Calculated properties

| crystal | space group | system | method | remark | result |
|---|---|---|---|---|---|
| O vacancy with added S near the amorphous Al2O3/amorphous InGaZnO4 interface | - | a-InGaZnO4 side of interface 1, d = 2.4 Å | HSE06 | one site in one model; the glass itself may hold the carrier; the passivant doesn't stay bonded at the defect; includes a wider rearrangement of the stack; an unsure charge correction; this method missed its lab check | Et − Ev (+6/0), a-InGaZnO4 1.93 eV |
| cubic Y2O3 | - | substitutional Ni on the Y site, Y site, CN = 6 (O), d_avg = 2.28 Å, M = 0 μB (q = +1), 1 μB (q = 0) | DD-r2SCAN | such values missed their lab check | vertical emission energy for radiative capture of an electron by the defect in charge state +1 4.29 eV; vertical photoionisation energy for electron release from charge state 0 6.41 eV |
| ferroelectric o-phase (Pca21) Hf0.5Zr0.5O2 (001) layer between two grounded O-terminated RuO2 (100) contacts | - | 8 cation planes thick, ordered alloy, rutile RuO2 strained to fit the film, abrupt single-domain model, polarization counted from cubic fluorite, with 1 O removed for each outermost cation at its top interface, at the bottom electrode | PBEsol with a finer k-mesh on r2SCAN+rVV10 geometries | the same calculation in r2SCAN+rVV10 missed its lab check; an electrode reconstructed; sensitive to spin; includes any change in the interface's bonding | change in electron barrier height on polarisation reversal (pointing away from the electrode minus towards it) 1.56 eV |
| gaseous CoCp(CO)(NMe3) | - | name: carbonyl(cyclopentadienyl)(trimethylamine)cobalt | ωB97M-V//ωB97X-D3(BJ) | a ground state's spin is unsure | Eel(S = 0) − Eel(S = 1) 0.13 eV |
| fourth transition state in the aqueous cleavage of the Si-N bond of SiF3-NHSi(CH3)3 (a cluster model of SiCN) by water (helped by H3PO4) | - | 3 further explicit waters, etchant at 1 mol/L, associative path; at this point: Si-O breaks and 2 H transfers | B3LYP-D4/C-PCM | - | interatomic distance r(Si-N) for the bond to the departing group 1.911 Å; magnitude of the imaginary frequency ν‡ 555 1/cm |
| Si(110), with one H on each top Si atom | - | etch step F(g) → F (on the site's neighbour Si), with the surface's Si-Si (the named bond) parted (the first reaction of F• near the Si-Si chain bond of (*Si)(*SiH)SiF2; once the site has reacted with 1 HF), 1.25 nm² cell | r2SCAN+rVV10 | not checked against measurements | product energy relative to the separated reactants -3.33 eV |
| unterminated a-Al2O3 slab | - | etch step CF4(g) → CF3 (on 1 Al and 1 O) + F (on 1 Al) (CF4 breaking its C-F bond), simulation cell of 1.11 nm² | RPBE//r2SCAN+rVV10 | not checked against measurements; one patch of a glass that a learned potential made | activation barrier relative to the adsorbed reactants 1.46 eV; saddle-point energy relative to the separated-reactant asymptote 1.57 eV; Ea,rev 3.26 eV; overall activation barrier ΔE‡ (largest uphill difference between any state and a subsequent one) 1.57 eV |
| InN (P63mc) with Se on 2.78% of the N sites (8.9×10²⁰ cm⁻³) | - | periodic array of neutral dopants, at the undoped r2SCAN lattice, no spin-orbit coupling | HSE06 on r2SCAN geometries | not checked against measurements | EF − E_CBM of the pure host at equal electron concentration with a homogeneous compensating background charge 1.596 eV |
| zinc-blende GaAs | - | complex formed by substitutional Mg on the Ga site and substitutional Si on the Ga site, charge state 0 | r2SCAN | such values missed their lab check; one k-point can split like atoms by about 0.3 eV | initial-state As 3d BE shift vs. pristine bulk (one atom, 1.4 Å from defect center) -0.11 eV; initial-state EB(defective) − EB(pristine) for As 3d, averaged over 2 atoms 3.1 Å from the defect center 0.37 eV; initial-state EB(defective) − EB(pristine) for As 3d, averaged over 2 atoms 3.3 Å from the defect center -0.55 eV; initial-state As 3d BE shift vs. pristine bulk (one atom, 4.2 Å from defect center) 0.37 eV; initial-state As 3d BE shift vs. pristine bulk (one atom, 4.3 Å from defect center) -0.57 eV |
| cubic Mo-Al compound Mo3Al | No. 223 | Mg diffusing by the vacancy mechanism, replacing molybdenum, with a molybdenum-site vacancy as its partner | r2SCAN | not checked against measurements; an upper bound; activation energies built on it missed their lab check | migration energy along [010] 3.86 eV; upper bound on the 3D migration barrier 4.07 eV; maximum saddle-point energy of the dopant-moving jumps, with the lowest dopant–vacancy pair as zero 2.49 eV |
| thermal ALD of copper on Cu(111) from Cu(hexafluoroacetylacetonate)(1,5-cyclooctadiene) with CH3CH(CH3)OH as co-reactant | - | doses: 10 Pa for 2 s then 100 Pa for 10 s, with 5 s purges, cod: 1,5-cyclooctadiene, hfac: hexafluoroacetylacetonate | a mean-field microkinetic model on rev-vdW-DF2 (worse than guessing on published processes) | this model missed its lab check; the precursor already loosens a ligand as it lands; the model has no sink for the precursor's carbon, so any that stays limits growth; no growth of Cu, with solid C favoured; that may be false, as this functional puts deposition too far uphill; not yet steady | net GPC (Cu, 100 °C) 0.018 atoms/nm² |
| monoclinic indium gallium zinc oxide InGaZnO4 | No. 10 | complex formed by substitutional W on the In site and antisite Zn on the Ga sublattice, cation-ordered model, 6-fold O-coordinated In site, mean neighbour distance 2.19 Å, spin moment 1 μB at charge +1 and 2 μB at charge 0, higher-energy local minimum at charge +1 | HISS | from an extrapolated curve; such barriers missed their lab check, and real ones can be far lower | hole capture barrier Eb (classical, CCD, initial charge state q = 0) 1.60 eV |
| low-cristobalite SiO2(101) (single-silanol coverage: 4.9 nm⁻²) | - | band of the bend of OH bonded to Hf (mixed with the torsion of OH bonded to Hf; one mode per cell) at the reacting site after the step O-HfBr3* + H2O → O-HfBr2(OH)* + HBr (earlier: HfBr4 binds at O-H and loses Br as HBr), in-plane cell area of 1.6 nm² | PBEsol | not checked against measurements; the product may have lower forms; less sure, as it couples to atoms that were held; rough, from few k-points | IR intensity per cell summed over both in-plane directions 19 km/mol |
| rhombohedral LaAlO3 | No. 167 | missing O atom, total magnetization (μB): 1 for q = +1, 0 for q = 0 | HSE06 + one-dimensional multiphonon theory | such values missed their lab check badly, and real capture can be far faster | electron trapping cross-section at room temperature, direct multiphonon mechanism, trap charge +1 before capture 2e-14 cm²; electron trapping cross-section at 150 K, direct multiphonon mechanism, trap charge +1 before capture 2.7e-14 cm²; electron trapping cross-section at 450 K, direct multiphonon mechanism, trap charge +1 before capture 1.9e-14 cm²; Cn (300 K, direct multiphonon capture, defect charge q = +1 before capture) 3.1e-07 cm³/s; activation energy of the electron capture cross-section near 300 K, charge state +1 0.00 eV |
| 4H-SiC | - | complex formed by substitutional Cl on the C site and substitutional Sc on the Si site, 4H polytype, charge -1, spin 1/2, on the hexagonal site of C and the quasi-cubic site of Si, about C1 symmetry, nucleus: C with 4 Si at 1.84 to 1.90 Å, 1.84 Å from the atom with the most spin | PBEsol on HSE06 geometries | - | ¹³C isotropic hyperfine parameter a_iso 29.5 MHz; ¹³C anisotropic hyperfine parameter b (A∥ = a + 2b) 1.64 MHz; ∫(ρ↑ − ρ↓) dV over the atom's Voronoi cell 0.027 electrons |
| beta-Si3N4 | P63/m | vacancy of N next to interstitial H, on the N site with 3 Si neighbours at a mean 1.73 Å, net spin 0 μB at charge 0 and 1 μB at charge -1, in a metastable form at charge -1 | DD-r2SCAN | one charge is never the lowest (negative U); such values missed their lab check | lattice relaxation energy in charge state 0, starting from the relaxed structure of charge state -1 0.92 eV; mean number of phonons emitted (Huang–Rhys factor) on relaxing in charge state 0 from the charge -1 geometry 18; effective phonon energy ħΩ in charge state 0, along the 0/-1 configuration coordinate 44 meV; lattice relaxation energy in charge state -1, starting from the relaxed structure of charge state 0 0.86 eV; mean number of phonons emitted (Huang–Rhys factor) on relaxing in charge state -1 from the charge 0 geometry 17; effective phonon energy ħΩ in charge state -1, along the 0/-1 configuration coordinate 43 meV |
| reaction Ni(tmeda)Cl2* → NiCl2* + tmeda* on Ni(111) | - | tmeda: tetramethylethylenediamine | r2SCAN+rVV10//rev-vdW-DF2 | the same calculation in rev-vdW-DF2 missed its lab check; may be bound too weakly, as this method favours another spin; the barrier may be far too high, as the path may not begin at the reactant's lowest pose; it probably has a faster way to split; only an estimate, as no saddle converged | Ea from the adsorbed reactant 0.32 eV; Ea,app (from the gas-phase reactant) -2.06 eV |
| wurtzite GaN | P63mc | Sn on Ga's site next to a vacancy of N, charge +1, spin 1/2, about C1 symmetry, nucleus: Ga with 4 N at 1.93 to 1.95 Å, 3.13 Å from the atom with the most spin | DD-PBE0 on HSE06 geometries | - | ⁶⁹Ga nuclear quadrupole coupling eQV_zz/h -4.72 MHz; ∫(ρ↑ − ρ↓) dV over the atom's Voronoi cell 0.007 electrons |
| hydroxylated m-HfO2(-111) surface with terminal OH, bridging OH and H2O coverages of 2.3, 2.3 and 2.3 nm⁻² | - | S atom (bonded to H and C, and to Hf of the surface) of intact adsorbed EtSH, surface coverage 0.76 nm⁻² | HSE06 ΔSCF on r2SCAN+rVV10 geometries | not checked against measurements | ΔEB(S 2p3/2) relative to S bound to H and C in C₂H₅SH(g) -0.42 eV |
| fifth transition state in the aqueous cleavage of the Si-N bond of Si(NH2)3-NHBH2 (a cluster model of SiBN) by water (helped by H3PO4) | - | 3 further explicit waters, etchant at 1 mol/L, associative path; at this point: H transfer | ωB97M-V/SMD//B3LYP-D4 | - | WBI of the Si–N bond to the leaving group 0.48; intrinsic atomic orbital partial charge on the central silicon atom 1.74 e; IAO charge on the leaving N -0.88 e |
| rutile SnO2 | No. 136 | complex formed by substitutional In on the Sn site and substitutional Nb on the Sn site, charge +1, spin 1/2, about Cs symmetry, nucleus: Sn with 6 O at 1.99 to 2.16 Å, 2.16 Å from the atom with the most spin | HSE06 | - | ∫(ρ↑ − ρ↓) dV over the atom's Voronoi cell -0.006 electrons; s-orbital spin population in the atom's PAW sphere -0.003 electrons; PAW-sphere p spin population of the atom -0.006 electrons; d-projected spin magnetization within the atom's PAW sphere -0.003 electrons; Nf↑ − Nf↓ in the atom's PAW sphere 0.001 electrons |
| dimerized Ge(100)-(2×1) with one OH at the same end of every dimer in the row and one H at the opposite end | - | etch step (*Ge)2(*GeH)Ge(OH) + H2O(g) → (*Ge)2Ge(OH)2 + *GeH2 (H2O breaking the Ge-Ge dimer bond), Ge centre, initial d(Ge–O) = 1.80 Å, d(Ge–Ge) = 2.44, 2.45, 2.51 Å, breaking the bond initially 2.51 Å long, 1.28 nm² cell | transition-state theory on r2SCAN+rVV10 | this method missed its lab check on barriers | common logarithm of the rate in s⁻¹ per empty site for crossing the barrier from the gas at 1 Torr and 250 °C -3.6; common logarithm of the rate in s⁻¹ per empty site for crossing the barrier from the gas at 1 Torr and 600 °C -1.4; log₁₀[k(25 °C)/s⁻¹] for reaction from the adsorbed complex -8.6; log₁₀[k(250 °C)/s⁻¹] for reaction from the adsorbed complex 0.0; log₁₀[k(600 °C)/s⁻¹] for reaction from the adsorbed complex 4.5 |
| interstitial N at the Σ3 (111)[1-10] symmetric tilt grain boundary in CsCl-type RuAl | - | one solute atom per 0.62 nm² | RPBE | not checked against measurements; the fracture surfaces are metastable | Rice-Wang embrittlement energy per solute atom, signed negative for embrittlers and positive for cohesion enhancers, solute not redistributed after cleavage -1.92 eV |
| the gas-phase ligand exchange SnH(CH3)3 + SiH4 → SnH2(CH3)2 + SiH3CH3 | - | - | PW6B95-D3(BJ)//ωB97X-D3(BJ) | not checked against measurements | ΔHr(T = 298 K) -17.2 kJ mol⁻¹ |
| a Ge vacancy near the interface of GeO2 on Ge(001) | - | 0.9 Å into the Ge from interface 1, at a site bonded to 2 Ge + 2 O | HSE06 | one site in one model; the carrier is trapped on other atoms nearby; this method missed its lab check | one third of the trace of the 73Ge hyperfine tensor A, atom with the most spin, charge state -1 -204.0 MHz |
| monoclinic ZrO2 | P21/c | Si on Zr's site next to Si on Zr's site, charge -1, spin 1/2, about C1 symmetry, nucleus: O with 1 Si at 1.81 Å and 3 Zr at 2.19 to 2.29 Å, 2.21 Å from the atom with the most spin | PBEsol on HSE06 geometries | this charge is never the stable one | ¹⁷O A_iso -2.48 MHz; ¹⁷O anisotropic hfi parameter (A∥ − a)/2 -2.17 MHz; ¹⁷O quadrupole coupling constant -2.54 MHz; ∫(ρ↑ − ρ↓) dV over the atom's Voronoi cell 0.050 electrons |
| reaction AlCpCl2* → AlCpCl* + Cl* on Al-terminated D023-ZrAl3(110) | - | - | optB88-vdW//rev-vdW-DF2 | the same calculation in rev-vdW-DF2 missed its lab check | Ea from the adsorbed reactant 0.07 eV; Ea,app (from the gas-phase reactant) -2.26 eV |
| Ir in place of one Si atom 0.6 Å below the Co/Si-terminated CoSi(100) surface | - | - | rev-vdW-DF2 | this method missed its lab check on pure metals | seg. energy (ref. like site at depth 4.4 Å, negative favors this site) -0.63 eV |
| hydrolysis of the Si–F bond in Si(SiH3)3–F (a cluster model of halogen-etched silicon) in aqueous solution | - | direct path (no adduct), 1 extra explicit water, pure water | r2SCAN-D4/SMD//B3LYP-D4 | this method missed its lab check | complexation free energy at 25 °C (reactant complex minus separated reactants) 18.4 kJ mol⁻¹; transition-state free energy at 25 °C for silicon–oxygen bond formation, silicon–fluorine bond cleavage and 2 hydrogen transfers, referenced to infinitely separated reactants 88.9 kJ mol⁻¹; G(product complex) − G(separated reactants) at 25 °C 27.3 kJ mol⁻¹ |
| TaSi2 | P6222 | free-standing 0.58 nm diameter [10-10] nanowire, 15 atoms per repeat, as Ta5Si10 | r2SCAN | partly reconstructed from the ideal cut | mean relative bond-length change Δd/d0 on relaxing the ideal bulk-truncated structure 6.1 %; greatest width of the nanowire between atomic centres 5.2 Å |
| one Y atom on suspended single-layer 1T-PtS2 with a closest-spaced pair of V_S, one per face | - | - | rev-vdW-DF2 on r2SCAN+rVV10 geometries | not checked against measurements; the empty opening is metastable; a trap on the path costs more to leave; leaving the opening costs more | activation energy for penetration of the sheet from the site where it lands 1.35 eV |
| W(110)/Al0.67Sc0.33N(0001)/Pt(111) capacitor, listed top to bottom, with wurtzite Al0.67Sc0.33N, short-circuited | - | 8 cation planes thick, ordered alloy with zigzag chains of the rarer cation, fcc Pt and bcc W strained to fit the film, abrupt single-domain model, polarized toward the top interface | RPBE on r2SCAN+rVV10 geometries | the same calculation in HSE06 missed its lab check; an electrode reconstructed | electron Schottky barrier height with polarization pointing away from the interface 1.60 eV; electron Schottky barrier height with polarization pointing toward the interface 1.28 eV; hole SBH at the interface on the tail side of the polarization vector 1.28 eV; φBp at the interface where P points from the film into the electrode 1.60 eV |